NiCl2 on Al-terminated Ni2Al3(10-11) / detailed balance with unit sticking on rev-vdW-DF2 (remark: this method missed its lab check on binding energies) / base-10 logarithm of the desorption rate constant in s⁻¹ at 200 °C: -41.1 / base-10 logarithm of the desorption rate constant in s⁻¹ at 300 °C: -31.1 / base-10 logarithm of the desorption rate constant in s⁻¹ at 400 °C: -24.0
reaction Al(Me-amd)(C2H5)2* → Al(C2H5)2* + Me-amd* on Al/Cu-terminated θ-CuAl2(101), Me-amd: N,N'-dimethylacetamidinate / r2SCAN+rVV10//rev-vdW-DF2 (remark: the same calculation in rev-vdW-DF2 missed its lab check; the top lies below the separated reactants or products) / energy barrier for the surface reaction from the adsorbed initial state: 0.13 eV / E_a,app (from the gas-phase reactant): -1.56 eV
reaction Ru(dmpd)2* → Ru(dmpd)* + dmpd* on Ru(10-15) precovered with 5.9 CO per nm², 1.69 nm² cell, dmpd: 2,4-dimethylpentadienyl / harmonic transition-state theory on RPBE//rev-vdW-DF2 (remark: a lower path may have been missed; DFT didn't follow the whole path; may be too fast, as any rise to the separated fragments isn't counted; the reactant is unbound in this method, so this means little) / log10(k_1/s⁻¹), forward step, T = 200 °C: 13.0 / log10(k_1/s⁻¹), forward step, T = 300 °C: 13.1 / log10(k_1/s⁻¹), forward step, T = 400 °C: 13.1
amorphous ternary oxide containing indium and zinc in a mole ratio of 1 to 2, O atom (bonded to 1 In and 3 Zn; 3.16 Å from the defect) at interstitial H (charge +1; as a hydroxyl; nearest metals Zn at 2.3 Å, In at 2.5 Å, In at 2.6 Å, In at 2.8 Å and In at 2.9 Å) / HSE06 on r2SCAN geometries (remark: such values missed their lab check; a learned potential made the glass) / C_Q(¹⁷O): 2.81 MHz
HfO2 (Pca21), Ti on Hf's site next to interstitial O, charge -1, spin 1/2, about C1 symmetry, nucleus: Hf with 8 O at 2.08 to 2.46 Å, 2.09 Å from the atom with the most spin / r2SCAN on HSE06 geometries (remark: this charge is never the stable one; the electron may be partly the host's own; the isotropic part lacks core polarization) / ¹⁷⁷Hf isotropic hyperfine parameter a_iso: -22.5 MHz / ¹⁷⁷Hf anisotropic hyperfine parameter b (A∥ = a + 2b): 0.83 MHz
the aqueous cleavage of the Ge-O bond of Ge(OGeH3)2(OH)-OGeH3 (a cluster model of GeO2) by F⁻, 3 further explicit waters, etchant at 1 mol/L, associative path / ωB97M-V/SMD//B3LYP-D4 (remark: this method missed its lab check; the change with temperature is unreliable) / Δ‡G at 80 °C (greatest increase from the reactants or any preceding local minimum): 84.5 kJ mol⁻¹ / log10 of the per-bond transition state theory rate in s⁻¹ at 80 °C in 1 M etchant: 0.4
F-bearing amorphous Al2O3, rearranged, recoil ejection of O from the surface, oxygen at a depth of 2.28 Å from the slab's highest atom, attached through 2 O–Al bonds, recoiling perpendicularly outward, 0 K, 1.11 nm² cell / RPBE on r2SCAN geometries (remark: not checked against measurements; a learned potential made the glass) / neutral O removal energy at frozen geometry: 8.52 eV
(101) surface of α-cristobalite SiO2 with 4.9 Q³ silanols/nm², band of the O-H stretch of weakly hydrogen-bonded OH bonded to Si (the lower in wavenumber of 2 such; 2 modes per cell) at the reacting site before the step O-H* + SiMe3(NMe2) → O-SiMe3* + HNMe2, in-plane cell area of 1.6 nm² / rev-vdW-DF2 / average interatomic distance in the bonds that stretch: 0.981 Å
one Pb atom on a free-standing 1H-MoSe2 sheet with a MoSe3 vacancy complex cut from the top side, three Se neighbours of the missing Mo being absent / rev-vdW-DF2 on r2SCAN+rVV10 geometries (remark: the same calculation in r2SCAN+rVV10 missed its lab check) / binding strength at the deepest site, measured from the isolated atom (positive if bound): 3.03 eV / saddle-point energy for passing through, measured from the free-atom limit: -2.06 eV / ΔE at the most stable site, relative to an adatom on the defect-free sheet: -1.95 eV / transition-state energy for passing through the sheet, relative to an adatom on the pristine sheet: -0.98 eV
In-Ga-Zn oxide (amorphous, 2:1:3 metal atomic ratio), O atom (bonded to 3 In and 1 Zn; 3.49 Å from the defect) at an O vacancy holding two H (charge +2; as one H on metal and a hydroxyl; the missing O was bonded to 4 In; nearest metals In at 2.2 Å, In at 2.2 Å, In at 2.5 Å, Zn at 3.0 Å and In at 3.1 Å) / LAK on r2SCAN geometries (remark: such values missed their lab check; a learned potential made the glass; includes a lasting rearrangement of the glass) / C_Q(¹⁷O): 2.35 MHz
Ag (silver), v(Ag)-mediated In(Ag) diffusion, path: the lowest for long-range travel / PBEsol (remark: a rival form or path lies close; this method missed its lab check) / migration barrier at a hydrostatic volumetric strain of -1.5%: 0.771 eV / migration barrier at a hydrostatic volumetric strain of +1.5%: 0.708 eV / E_m at -2% biaxial (111) in-plane strain, most favourable orientation: 0.777 eV / E_m at +2% biaxial (111) in-plane strain, most favourable orientation: 0.666 eV / migration energy at -1% strain under uniaxial stress along [100], most favorable orientation: 0.715 eV / migration energy at +1% strain under uniaxial stress along [100], most favorable orientation: 0.685 eV
GaN(0001) with 0.75 ML Cl (relative to top-layer Ga), reaction GaBr* + Cl* + HBr(g) → GaBr2* + HCl(g) at a top Ga atom (originally bonded to 3 N and 2 Cl), surface area of 1.05 nm² per cell / r2SCAN+rVV10 (remark: not checked against measurements; the polar slab has an unscreened field) / ΔE_uptake of the ligand: -0.05 eV
the reaction SiH2N(CH3)2* → N(CH3)2* + SiH2* on Mo/Si-terminated tetragonal MoSi2(110) / RPBE//rev-vdW-DF2 / energy barrier for the surface reaction from the adsorbed initial state: 0.61 eV
bimolecular gas-phase exchange reaction B(CH3)3 + SiH3N(CH3)2 → B(CH3)2(N(CH3)2) + SiH3CH3 / PBE0-D3(BJ)//ωB97X-D3(BJ) (remark: not checked against measurements) / enthalpy of reaction at 298 K: -81.4 kJ mol⁻¹
Al2O3 film on the Si(001) substrate, O atom (bonded to 1 Si at 1.67 Å and 1 Al at 1.85 Å with an angle of 134°; 3.7 Å from the defect's centre; 0.2 Å into the amorphous Al2O3 from the interface) at interstitial H (charge -1; 0.9 Å into the Si from the interface) in a stack / HSE06 ΔSCF (remark: atoms' shifts narrowly missed their lab check; one small model of the interface) / O 1s core-level shift relative to the same atom in the defect-free structure: -1.68 eV
ZrO2 (polar orthorhombic, No. 29) doped with Ca and Ta on 6.25% and 12.5% of the cation sites respectively, cell and ions relaxed to zero stress, single Zr26Ta4Ca2O64 SQS cell / LDA (remark: not checked against measurements) / computed E_gap (counting any defect levels): 3.56 eV
Al_Si near the Si4O5N2/Si(001) interface, 1.5 Å into the amorphous Si4O5N2 from interface 2, at a site bonded to 1 N + 3 O, Fermi level at the VBM of Si, against fcc Al and Si / r²SCAN (remark: one site in one model; not checked against measurements) / defect formation energy in charge state -1: 0.35 eV
wurtzite AlN (P63mc), O on N's site, net spin 1 μB at charge 0 and 0 μB at charge -1 / DD-r2SCAN + one-dimensional multiphonon theory with HSE06 coupling (remark: one charge is never the lowest (negative U); one vibration describes it poorly; such values missed their lab check badly, and real capture can be far faster) / σ_n (direct multiphonon, 300 K, q = 0): 1.3e-14 cm²
diamond (Fd-3m) with Ge on 1.56% of the C sites (2.8×10²¹ cm⁻³), periodic array of neutral dopants, at the undoped r2SCAN lattice, no spin-orbit coupling / LAK on r2SCAN geometries (remark: the same calculation in HSE06 missed its lab check) / computed doping-induced band gap change between the host-like band edges: -0.250 eV
protolytic elimination of HF from Ti(NH2)2F2 + NH3 to form Ti(NH2)3F in the gas phase / PBE0-D3(BJ)//ωB97X-D3(BJ) (remark: the same calculation in ωB97M-V missed its lab check on transition metals' reaction enthalpies) / enthalpy of reaction at 298 K: 102.5 kJ mol⁻¹
initially clean W(110) surface with F at a coverage of 7.1 × 10¹⁴ cm⁻², recoil ejection of WF from the surface, WF incl. shared ligands, outward surface-normal recoil of 11.99 eV (one trajectory), 10 W-W, 1 W-F, 1 F-W surface bonds, W 1.55 Å below the top atom, 0.85 nm² cell, 0 K / r2SCAN molecular dynamics / normal translational energy of WF at t = 180.44 fs: 0.83 eV / normal translational energy of WF at t = 249.09 fs: 0.36 eV
the reaction CCHCHC(O)CCHCHC* → CCHCHCO* + CCHCHC* on Pt(111) / rev-vdW-DF2 (remark: this method missed its lab check) / energy barrier for the surface reaction from the adsorbed initial state: 0.88 eV
adsorbed Rh(CF3C(O)CC(CF3)O)(CO)2 on the (100) surface of rhodium / rev-vdW-DF2 / largest C-C bond length inside the adsorbate: 1.53 Å / C-F bond length of the adsorbed species: 1.35 Å
hexagonal molybdenum ditelluride, vanadium-for-Mo substitution, at the chemical-potential limit giving the lowest formation energy, Δμ(V) = -0.95 eV, Δμ(Mo) = -0.2 eV (elemental references) / r2SCAN+rVV10 with HSE06 band edges (remark: the defect may not keep this charge in a larger cell; not checked against measurements) / formation energy at the VBM for charge state +1: 1.17 eV